Computed values

When (111) cleavage through a layer of substitutional Ru on Cu sites in Cu (Fm-3m) (1 Ru per 2 primitive in-plane unit cells (planar density 9.04 × 10¹⁴ cm⁻²), electrically neutral cell, fracture plane between layers initially 2.06 Å apart) is calculated with PBEsol on rescaled r2SCAN geometries (remark: not checked against measurements), the change in the work of rigid separation from the pure host value, per ruthenium atom is 0.27 eV, the peak cohesive stress in unrelaxed cleavage, approximated by the stress at r2SCAN's peak-stress opening is 27.2 GPa and the relative change in maximum cleavage stress with respect to the pristine crystal, estimated at the separation where the r²SCAN traction peaks is 15.3 %.
We ran RPBE on rescaled r2SCAN geometries on (001) cleavage through a layer of substitutional Ru on Mo sites in MoSi$_{2}$ (I4/mmm) (C11b-type structure, Ru coverage 2.44 nm⁻² (1 per 4 in-plane primitive cells), neutral supercell, cut across a 1.33 Å interplanar gap, both faces Si-terminated) (remark: not checked against measurements) and found that its change in the work of rigid separation from the pure host value, per ruthenium atom is -0.73 eV, its peak cohesive stress in unrelaxed cleavage, approximated by the stress at r2SCAN's peak-stress opening is 31.2 GPa and its relative change in maximum cleavage stress with respect to the pristine crystal, estimated at the separation where the r²SCAN traction peaks is -3.2 %.